At the r2SCAN+U level, zircon-type HfSiO4 shows a bulk modulus B_0 of 237 GPa.
At the r2SCANh level, angelellite (Fe4O11As2) (P-1, no. 2) shows a heat of formation of -1.62 eV/atom.
At the r2SCAN+rVV10 level, the (150) surface of Ca3Bi2O (Cmcm) shows a surface energy σ of 0.63 J/m^2.
At the DFT (r2SCAN) level, MgMnN2 (Pnma) shows a heat of formation of -0.64 eV/atom.